DFT results

r²SCAN run on amorphous multicomponent oxide with In, Ga and Zn cations in a mole ratio of 4:1:1, O atom (bonded to 1 In, 1 Ga and 2 Zn at 1.96 to 2.23 Å), undefected host, quenched structure no. 3 (remark: such values missed their lab check; a learned potential made the glass; the sign means little, as η is near 1) finished: quadrupole coupling C_Q of ¹⁷O = -1.97 MHz, field-gradient asymmetry η = 0.98
r²SCAN+rVV10 run on Hf0.5Zr0.5O2:La (Pca2₁, 6.25% cation-site substitution, 1.56% of O sites vacant for charge balance), fully relaxed Hf15Zr15La2O63 supercell, one special quasi-random structure (remark: not checked against measurements) finished: lattice constant a = 5.281 Å, lattice constant b = 5.066 Å, lattice constant c = 5.108 Å
LAK on r²SCAN geometries run on low-density amorphous InGaZnO4 (5.53 g/cm³), O atom (bonded to 3 In; 2.79 Å from the defect) at an O vacancy holding one H (charge +1; as H on metal; the missing O was bonded to 1 In, 1 Ga and 1 Zn; nearest metals Zn at 1.9 Å, In at 2.1 Å, Ga at 2.7 Å, Zn at 3.4 Å and Zn at 3.4 Å) (remark: such values missed their lab check; a learned potential made the glass; includes a lasting rearrangement of the glass) finished: quadrupole coupling C_Q of ¹⁷O = 2.97 MHz
optB88-vdW//rev-vdW-DF2 run on surface reaction SiBr3(a) → SiBr2(a) + Br(a) on the Si termination of hexagonal MoSi2(10-11) (remark: the same calculation in rev-vdW-DF2 missed its lab check; the surface itself rearranges) finished: activation barrier from the adsorbed reactant = 0.13 eV
harmonic transition-state theory on RPBE//rev-vdW-DF2 run on SiCl3CH3(ads) → SiCl2CH3(ads) + Cl(ads) on Si-terminated RhSi(011) (MnP type, axes b < a < c) (remark: the reactant is unbound in this method, so this means little) finished: log10 of the forward rate constant in s⁻¹ (200 °C) = -0.3, log10 of the forward rate constant in s⁻¹ (300 °C) = 1.9, log10 of the forward rate constant in s⁻¹ (400 °C) = 3.5
r²SCAN with semicore states run on amorphous In-Ga-Zn oxide (In:Ga:Zn = 3:2:1), Zn atom (bonded to 4 O at 1.89 to 2.05 Å) (the lower in coupling of 2 such), defect-free, quenched sample 2 (remark: such values missed their lab check; a learned potential made the glass) finished: quadrupole coupling C_Q of ⁶⁷Zn = -28.3 MHz
harmonic transition-state theory on r²SCAN+rVV10//rev-vdW-DF2 run on the reaction PO* → O* + P* on Si-terminated IrSi(011) (axes b < a < c) (remark: the same calculation in rev-vdW-DF2 missed its lab check on barriers) finished: log10 of the forward rate constant in s⁻¹ (200 °C) = -2.3, log10 of the forward rate constant in s⁻¹ (300 °C) = 0.4, log10 of the forward rate constant in s⁻¹ (400 °C) = 2.4, log10 of the backward rate constant in s⁻¹ (300 °C, per site at unit coverages) = 9.6
r²SCAN run on amorphous In-Ga-Zn oxide (In:Ga:Zn = 1:1:2), O atom (bonded to 2 Ga and 2 Zn; 3.40 Å from the defect) at interstitial H (charge -1; as H on metal; nearest metals Zn at 1.6 Å, Zn at 1.9 Å, Zn at 2.6 Å, Ga at 2.8 Å and Zn at 3.2 Å) (remark: not checked against measurements; a learned potential made the glass; usually not the lowest form at this charge; without the cell's charged background, about 0.2 eV higher per unit of positive charge; with the core hole its sign may differ) finished: initial-state O 1s binding-energy shift (relative to its element's mean in the defect-free film) = 1.24 eV, initial-state O 1s binding-energy shift (relative to the same atom without the defect) = -0.13 eV
DD-RSH-CAM run on alpha-quartz SiO2 [P3221, no. 154], Si-site Y finished: distance from the Y atom to its nearest neighbour, O (charge +1) = 2.03 Å, displacement of the Y atom from the lattice site (charge +1) = 1.55 Å, distance from the Y atom to its nearest neighbour, O (charge 0) = 2.01 Å, displacement of the Y atom from the lattice site (charge 0) = 1.21 Å, distance from the Y atom to its nearest neighbour, O (charge -1) = 2.05 Å, displacement of the Y atom from the lattice site (charge -1) = 0.26 Å
rev-vdW-DF2//r²SCAN+rVV10 run on unpassivated Si(100) p(2×2) surface with buckled dimers, reaction MoO2Cl2 → MoO2Cl* + Cl* (dissociative adsorption), lateral cell area of 1.18 nm² (remark: not checked against measurements) finished: reaction energy (from the separated reactants to the product) = -3.11 eV
GGA-PBEsol run on wurtzite GaN alloyed with Sc at 16.7% of the cation sites, (0001) film, in-plane biaxial strain +1%, a single quasi-random Ga40Sc8N48 configuration (remark: not checked against measurements) finished: longitudinal sound speed along c at open circuit = 7.25 km/s
HISS run on wurtzite GaN, Ga-site Ti, total magnetic moment 0 μB for q = +1 and 1 μB for q = 0 (remark: such values missed their lab check) finished: relaxation energy (charge +1, from the geometry of charge 0) = 0.82 eV, Huang Rhys factor (charge +1, from the geometry of charge 0) = 11, effective phonon energy (charge +1, along the +1/0 configuration coordinate) = 68 meV, relaxation energy (charge 0, from the geometry of charge +1) = 0.81 eV, Huang Rhys factor (charge 0, from the geometry of charge +1) = 12, effective phonon energy (charge 0, along the +1/0 configuration coordinate) = 63 meV
r²SCAN+rVV10 run on polar orthorhombic (Pca21) ZrO2 with Al on 3.12% of the cation sites, Ga on 3.12% of the cation sites and compensating vacancies on 1.56% of the O sites, stress-free, one quasi-random Zr30AlGaO63 cell (remark: not checked against measurements) finished: mean optical permittivity = 4.96
RPBE//r²SCAN+rVV10 run on bare (010) surface of β-Ga2O3, reaction Ga* + 3 HCl(g) + TMEDA(g) → Ga vacancy holding 3 H + GaCl3(TMEDA)(g) (TMEDA = tetramethylethylenediamine) at a top Ga atom (originally bonded to 3 O), A = 1.37 nm² per surface cell (remark: not checked against measurements; the surface is metastable, as it has a lower form) finished: overall reaction energy per atom removed = -4.72 eV
harmonic transition-state theory on RPBE//rev-vdW-DF2 run on C2H4(ads) → CH2CH(ads) + H(ads) on Al-terminated RuAl(100) finished: log10 of the forward rate constant in s⁻¹ (200 °C) = 0.0, log10 of the forward rate constant in s⁻¹ (300 °C) = 2.2, log10 of the forward rate constant in s⁻¹ (400 °C) = 3.8, log10 of the backward rate constant in s⁻¹ (300 °C, per site at unit coverages) = 4.4, log10 of the reaction probability per collision from the gas (300 °C) = -10.2
transition-state theory on r²SCAN+rVV10 run on bare Ru(0001) surface, reaction BuCCH → C6H9* + H* (by C-H scission; BuCCH = 1-hexyne), at a gas pressure of 10 Pa, in a 1.01 nm² simulation cell (remark: this method missed its lab check on sticking probabilities) finished: Arrhenius activation energy of the reaction from the adsorbed state (250 °C) = 0.52 eV, log10 of the prefactor of the reaction from the adsorbed state in s⁻¹ (250 °C) = 13.3, log10 of the rate constant of the reaction from the adsorbed state in s⁻¹ (250 °C) = 8.3, log10 of the reverse rate constant in s⁻¹ (250 °C) = 6.0, log10 of the reaction probability per collision (250 °C) = 0.0
r²SCAN+rVV10 run on substrate-free Hf0.5Zr0.5O2 film 8 cation layers thick, cut parallel to the (110) plane of the monoclinic P21/c crystal, Hf and Zr occupying alternate planes, +1.5% equibiaxial strain, adsorbate-free (remark: not checked against measurements) finished: spacing between cation layers 1 and 2 (counted from the face with the higher vacuum level) = 1.214 Å, spacing between cation layers 2 and 3 (counted from the face with the higher vacuum level) = 2.275 Å, spacing between cation layers 3 and 4 (counted from the face with the higher vacuum level) = 1.393 Å, spacing between cation layers 4 and 5 (counted from the face with the higher vacuum level) = 2.178 Å, spacing between cation layers 5 and 6 (counted from the face with the higher vacuum level) = 1.393 Å, spacing between cation layers 6 and 7 (counted from the face with the higher vacuum level) = 2.268 Å
GGA-PBEsol run on bare (0001) surface of β-Si3N4, band of the twist of CH2 bonded to C and N (the lower in wavenumber of 2 such; one mode per cell) at the reacting site after the step Hf(NEtMe)4 → Hf(NEtMe)3* + NEtMe*, A_cell = 1.5 nm² (remark: not checked against measurements; the product may have lower forms; rough, from few k-points) finished: infrared intensity (per cell, summed over both in-plane directions) = 2.6 km/mol
RPBE run on W segregated at the Σ5 (310)[001] symmetric tilt grain boundary in fcc Cu, Γ = 1/0.81 atoms/nm² (remark: the same calculation in r2SCAN missed its lab check) finished: segregation energy from a substitutional site in bulk Cu (negative if bound) (most stable site) = -0.45 eV
r²SCAN ΔSCF on HSE06 geometries run on SiO2 on the polar faces of 4H-SiC, C atom (bonded to 4 Si at 1.78 to 1.87 Å; 2.7 Å from the defect's centre; 1.6 Å into the 4H-SiC from the interface at the Si face (0001) of 4H-SiC) at interstitial H (charge -1; 0.6 Å into the amorphous SiO2 from the interface at the Si face (0001) of 4H-SiC) in a stack (remark: atoms' shifts narrowly missed their lab check; one small model of the interface) finished: core-level C 1s binding-energy shift (relative to the same atom without the defect) = 0.06 eV
r²SCAN+rVV10 run on Si2N2O in the amorphous state, reaction Si-O + HF → Si-F + H-O of one molecule with one Si-O bond, in the reaction product, for a 1.61 Å bond chosen as representative, where the Si under attack was bound to 3 O and 1 N and the departing O to 2 Si at 122° to the bond (remark: a learned potential made the glass; the attacked bond doesn't fully break) finished: distance from the attacked Si to the leaving O = 1.74 Å, distance from the attacked Si to the molecule's F = 1.76 Å, distance from the molecule's F to the transferred H = 2.75 Å, distance from the leaving O to the transferred H = 1.00 Å
GGA-PBEsol run on an α-In2Se3-type monolayer of In2Se3, at -4% biaxial strain, in a form with sixfold metals and the middle anion moved towards a lower metal, on the polar form's lattice (remark: not checked against measurements) finished: energy relative to the polar form = -102.73 meV per 5-atom cell
PBE0-D3(BJ)//ωB97X-D3(BJ) run on the gas-phase dissociative ionization e⁻ + Al(SiMe3)Cl → AlCl + SiMe3⁺ + 2 e⁻ (remark: not checked against measurements) finished: thermochemical threshold energy at 0 K = 7.45 eV
r²SCAN+rVV10 run on amorphous organosilica (SiCOH) with a quarter of its siloxane linkages replaced by Si-CH2-Si (represented by Si32C16O48H32), one Kr atom, at the minimum-energy site of one simulation cell, centre 3.37 Å from the closest atom of the guest-free glass, closest contact Kr···H = 3.39 Å (remark: not checked against measurements; the glass is a bond-switching model) finished: solution energy (from the free gas, negative if bound) = -0.29 eV, zero-point correction to the solution energy = 0.00 eV
r²SCAN+rVV10//rev-vdW-DF2 run on the reaction RhCl(CO)2* + AlI2* → Rh(CO)2* + AlClI2* on Al/Rh-terminated RhAl(110) (remark: the same calculation in rev-vdW-DF2 missed its lab check; a pose with a barely broken bond is lower; close to its periodic image, so may depend on the cell's size) finished: activation barrier from the separately adsorbed reactants = 0.41 eV
HSE06 on r²SCAN+rVV10 geometries run on polar orthorhombic HfO2 whose cation sites are 6.25% Gd and 3.12% Ti, with 1.56% of the O sites vacant to compensate, no applied stress, one quasirandom Hf29Gd2TiO63 supercell, single-domain homogeneous reversal by way of the T phase (P4_2/nmc) (remark: the tetragonal structure is distorted; 4f levels left out) finished: theoretical band gap (at the transition state) = 5.14 eV
rev-vdW-DF2 run on 1H-NbS2 monolayer, free-standing, with one top-side S point vacancy and one Ta atom, binding site reached from above the sheet (remark: the same calculation in r2SCAN+rVV10 missed its lab check) finished: height above the sheet's mid-plane = 2.01 Å
DD-PBE0 on HSE06 geometries run on θ-Al2O3 [C2/m], N on O's site, charge 0, spin 1/2, on the O site with 3 Al at a mean 1.79 Å, about Cs symmetry, nucleus: O with 3 Al at 1.76 to 1.88 Å, 2.61 Å from the atom with the most spin finished: isotropic ¹⁷O hyperfine coupling a = -22.9 MHz, axial ¹⁷O hyperfine coupling b (A∥ = a + 2b) = -8.88 MHz, quadrupole coupling eQVzz/h of ¹⁷O = 3.23 MHz, net spin on the atom (in its Voronoi cell) = 0.050 electrons
r²SCAN run on complex of one oxygen vacancy and 2 fluorine atoms near the a-Al2O3/a-In3GaZn2O8 interface, 5.2 Å deep in a-Al2O3, measured from interface 1 (remark: one site in one model; a nearby site is lower; a lower state of another sort isn't counted; a lower structure may be missing; not checked against measurements) finished: binding energy (positive if bound) relative to 2 free F atoms (Fermi level at the VBM of amorphous In3GaZn2O8) = 7.31 eV, binding energy (positive if bound) relative to 2 free F atoms (Fermi level at mid-gap of amorphous In3GaZn2O8) = 8.49 eV, binding energy (positive if bound) relative to 2 free F atoms (Fermi level at the CBM of amorphous In3GaZn2O8) = 9.67 eV
r²SCAN run on wurtzite AlN with Lu on 8.33% of the cation sites, (0001) film at +2% biaxial strain, one quasi-random Al44Lu4N48 cell, single domain (remark: not checked against measurements) finished: elastic constant C11 = 335 GPa, elastic constant C12 = 114 GPa, elastic constant C13 = 110 GPa, elastic constant C33 = 281 GPa, elastic constant C44 = 121 GPa
GGA-PBEsol run on wurtzite AlN co-doped with In (4.17% of cation sites) and Lu (4.17% of cation sites), σ = 0, monodomain, single SQS configuration, Al44In2Lu2N48 (remark: not checked against measurements) finished: elastic constant C11 = 350 GPa, elastic constant C12 = 135 GPa, elastic constant C13 = 110 GPa, elastic constant C33 = 325 GPa, elastic constant C44 = 102 GPa
r²SCAN+rVV10 run on one Ir atom on free-standing pristine monolayer 1T-TiS2 (remark: this method missed its lab check) finished: binding energy (at its deepest site, against the free atom, positive if bound) = 5.47 eV, energy relative to the free atom (at the transition state for passing through) = -4.03 eV, energy relative to bulk Ir (at its deepest site) = 2.11 eV, energy relative to bulk Ir (at the transition state for passing through) = 3.55 eV